{"compound": "MgCd2Se3", "space_group": "P21", "method": "PBEsol", "remark": "doubtful: it relaxed to a cell whose proportions differ from the given one's by over 8%", "hole effective mass m_h* harmonically averaged over directions [m_e]": 0.316}
{"compound": "SrCaRu2O6", "space_group": "I-42m", "system": "-2.4% biaxial strain in the (001) plane, other dimensions held", "method": "r²SCAN", "remark": "doubtful: the average over energy may be far from the value at the Fermi level itself, and can even change the other way", "electronic density of states near the Fermi level (within about 0.2 eV) [states/eV per atom]": 0.249}
{"compound": "TiAl", "space_group": "P4/nmm", "system": "+3% uniaxial strain along [110]", "method": "PBE", "electronic density of states near the Fermi level (within about 0.2 eV) [states/eV per atom]": 0.942}
{"compound": "Fe2CoNi", "space_group": "I4/mmm", "method": "PBEsol", "cell parameter a [Å]": 3.553, "unit-cell edge length c [Å]": 6.849, "mass density [g/cm³]": 8.809, "average distance from each atom to its closest neighbor [Å]": 2.467}
{"compound": "wurtzite CdSe", "space_group": "P63mc", "system": "-0.5% uniaxial strain along [0001]", "method": "PET-OMat-S+D3(BJ) (machine-learned potential)", "remark": "without LO-TO splitting", "highest Γ-point phonon frequency [1/cm]": 187}
{"compound": "WMoSeTe3", "space_group": "P3m1", "method": "HSE06@PBE", "theoretical minimum direct band gap [eV]": 1.535}
{"compound": "HfWSi", "space_group": "Ima2", "method": "PET-OMAD-S (machine-learned potential)", "Hill-averaged shear modulus G_H [GPa]": 92.85, "Hill-averaged Young's modulus [GPa]": 239.1, "Poisson's ratio (Voigt–Reuss–Hill average)": 0.288, "v_L (polycrystal) [km/s]": 4.805, "aggregate shear-wave velocity V_S [km/s]": 2.623, "θ_D^el [K]": 345.6}
{"compound": "ScMg2Se3F", "space_group": "P-6m2", "system": "+1.5% biaxial strain in the (0001) plane", "method": "rSCAN", "volume [Å^3/atom]": 18.7}